Simulation summary

We ran DFT-r2SCAN on S solute at the Σ5(001) twist GB in bcc Mo (at interstitial sites, 2.01 atoms nm⁻² of solute) and found that its shortest S-Mo contact is 2.33 Å, its Bader partial charge on the S solute is -1.25 e and its expansion normal to the boundary relative to the clean boundary is 0.22 Å.